DFT results

PdPt₃Ge₄ in Pm, monoclinic by LAK (remark: doubtful: it includes the strain energy of another functional's geometry) -> ΔEf -0.41 eV per atom
Co4SnGe in P-6m2 by LDA (remark: doubtful: it includes the strain energy of another functional's geometry) -> ΔEf -0.02 eV per atom